Computed values

La3RuAl3Sn2 in P-62m by r²SCAN => per-atom electron population of the occupied La(5d) states 2.2, La 5d-band center vs. EF (occupied states) -2.16 eV, per-atom electron population of the occupied La(4f) states 0.2, La 4f-band center vs. EF (occupied states) -1.57 eV, per-atom electron population of the occupied Ru(4d) states 7.4, Ru 4d-band center vs. EF (occupied states) -1.95 eV